Calculated properties

Compound & Space group & Case & Theory & Remark & Result \\
\hline
trigonal Rb2ZrF6 (rubidium hexafluorozirconate) & P-3m1 & S_{F}, substituted fraction x = 1/18 & PBEsol & - & M_tot per cell 1 μ_B; maximum atom-resolved spin moment 0.677 μ_B \\
Ruddlesden-Popper strontium orthotitanate & - & K_{Sr}, substituted fraction x = 1/10 & r²SCAN & - & M_tot per cell 1 μ_B; maximum atom-resolved spin moment 0.119 μ_B \\
Y6UO12 & R-3 & N substituting for O (4-fold site), 1 in 24 & PBEsol+SOC & - & M_tot per cell 1.001 μ_B; maximum atom-resolved spin moment 0.492 μ_B; maximum absolute local orbital moment 0.002 μ_B \\
tetragonal MgCu2O4 & I41/amd & V_{Mg}^{×}, simulation box of 28 atoms & r²SCAN & - & M_tot per cell 2 μ_B; maximum atom-resolved spin moment 0.327 μ_B \\
monoclinic Ge5Si2 & Cm & V_{Ge}^{×} (site 7 of 10), simulation box of 42 atoms & DD-r²SCANH & doubtful & M_tot per cell 2 μ_B \\
Ag2VAsO6 & P-1 & Cd substituting for Ag (3-fold site), 1 in 8 & PBEsol & - & M_tot per cell 1 μ_B; maximum atom-resolved spin moment 0.232 μ_B \\
AgCuAsO4 & I-4 & neutral Cu-on-Ag antisite, 28-atom cell & r²SCAN & - & M_tot per cell 4 μ_B; maximum atom-resolved spin moment 0.628 μ_B \\
WAlO4 & C2/m & Co substituting for Al, 25% Co & PBEsol & doubtful & M_tot per cell 0.500 μ_B; maximum atom-resolved spin moment 0.329 μ_B \\
KLiPdCl6 & P312 & neutral Cl interstitial, 27-atom cell & PBEsol & - & M_tot per cell 1 μ_B; maximum atom-resolved spin moment 0.185 μ_B \\
triclinic K2PbSSe & P-1 & Sb_{Se}, substituted fraction x = 1/6 & r²SCAN & - & M_tot per cell 1 μ_B; maximum atom-resolved spin moment 0.374 μ_B \\
2H-ScCuO2 & P63/mmc & Ir substituting for Cu, 1 in 8 & vdW-DF-cx & - & M_tot per cell 1.999 μ_B; maximum atom-resolved spin moment 1.407 μ_B \\
monoclinic AgNCO & P21/m & Ca_{Ag}, substituted fraction x = 1/8 & r²SCAN+rVV10 & - & M_tot per cell 1 μ_B; maximum atom-resolved spin moment 0.241 μ_B \\
cubic Ba2ZnWO6 (barium zinc tungstate) & Fm-3m & Ta_{W}, substituted fraction x = 1/4 & WC & doubtful: the moment doesn't fit the electron count, so bands are partly filled on this k-mesh & M_tot per cell 0.732 μ_B; maximum atom-resolved spin moment 0.067 μ_B \\
InAl5Sb6 & P3m1 & Pb substituting for In, 1 in 4 & HSE06 & doubtful & M_tot per cell 0.500 μ_B; maximum atom-resolved spin moment 0.107 μ_B \\
In4TeS3 & Pm & Ge substituting for In (site 3 of 4), 6.25% Ge & PBEsol & doubtful: it relaxed to a cell whose proportions differ from the given one's by over 8% & M_tot per cell 0.440 μ_B; maximum atom-resolved spin moment 0.060 μ_B \\
Sr2SnS3Se & Ama2 & neutral H interstitial, 28-atom cell & LDA & - & M_tot per cell 1 μ_B; maximum atom-resolved spin moment 0.235 μ_B \\
rhombohedral YSc6InN8 & R3m & V_{Sc}^{×} (site 4 of 6), simulation box of 48 atoms & r²SCAN+rVV10 & doubtful: the moment doesn't fit the electron count, so bands are partly filled on this k-mesh & M_tot per cell 2.119 μ_B; maximum atom-resolved spin moment 0.388 μ_B \\
Cs2AgNbSe4 & Fddd & Sn substituting for Nb, 1 in 4 & r²SCAN+D3(BJ)-ATM & - & M_tot per cell 1 μ_B; maximum atom-resolved spin moment 0.099 μ_B \\
In5Ga3Se5S3 & P3m1 & Hg substituting for Ga (site 2 of 3), 16.7% Hg & r²SCAN+D3(BJ) & doubtful & M_tot per cell 0.102 μ_B; maximum atom-resolved spin moment 0.034 μ_B \\
cubic NaMoTl2F6 & Fm-3m & Pb_{Tl}, substituted fraction x = 1/6 & r²SCAN & - & M_tot per cell 9.931 μ_B; maximum atom-resolved spin moment 1.976 μ_B \\
CaInO2Cl & C2/m & neutral In vacancy, 30-atom cell & PBEsol & - & M_tot per cell 3 μ_B; maximum atom-resolved spin moment 0.706 μ_B \\
orthorhombic K2SiAs2 & Ibam & Se_{As}, substituted fraction x = 1/12 & optB86b-vdW & - & M_tot per cell 1.001 μ_B; maximum atom-resolved spin moment 0.162 μ_B \\
rhombohedral CdZn3S2Se2 & R3m & V_{Cd}^{×}, simulation box of 32 atoms & PBEsol & doubtful & M_tot per cell 0.288 μ_B; maximum atom-resolved spin moment 0.059 μ_B \\
triclinic MnCr2S4 (manganese thiochromite) & P-1 & V_{S}^{×} (4-fold site), simulation box of 28 atoms & LDA & doubtful & M_tot per cell 0.108 μ_B; maximum atom-resolved spin moment 3.481 μ_B \\
rhombohedral Ti4Pt4GeSi3 & R3m & V_{Ti}^{×} (site 1 of 4), simulation box of 36 atoms & r²SCAN & doubtful & M_tot per cell 2 μ_B \\
chalcopyrite copper gallium diselenide & - & Hf_{Ga}, doped with 12.5% hafnium & PBEsol & doubtful: the moment doesn't fit the electron count, so bands are partly filled on this k-mesh & M_tot per cell 0.831 μ_B; maximum atom-resolved spin moment 0.341 μ_B \\
AgInSe2 & R-3m & Mn substituting for Ag, 14.3% Mn & BLYP & doubtful: the moment doesn't fit the electron count, so bands are partly filled on this k-mesh & M_tot per cell 4.945 μ_B; maximum atom-resolved spin moment 4.457 μ_B \\
rhombohedral Sn2Ge3SiN8 & R3m & V_{Sn}^{×} (4-fold site), simulation box of 28 atoms & SCAN+rVV10 & - & M_tot per cell 4.001 μ_B; maximum atom-resolved spin moment 0.604 μ_B \\
rhombohedral In4Ga3N7 & R3m & V_{N}^{×} (site 5 of 7), simulation box of 42 atoms & vdW-DF2 & doubtful: the moment doesn't fit the electron count, so bands are partly filled on this k-mesh & M_tot per cell 0.727 μ_B; maximum atom-resolved spin moment 0.058 μ_B \\
trirutile Ta2VO6 & - & Hf_{V}, substituted fraction x = 1/4 & r²SCAN & not the ground state; doubtful & M_tot per cell 11 μ_B \\
trigonal ZnS (zinc sulfide) & P3m1 & Ru_{Zn} (site 5 of 8), substituted fraction x = 1/24 & PBEsol & - & M_tot per cell 2 μ_B; maximum atom-resolved spin moment 1.085 μ_B \\
trigonal BaFeS2O8 & P-3 & Cu_{i}^{×}, simulation box of 36 atoms & PBEsol & - & M_tot per cell 11 μ_B; maximum atom-resolved spin moment 3.244 μ_B \\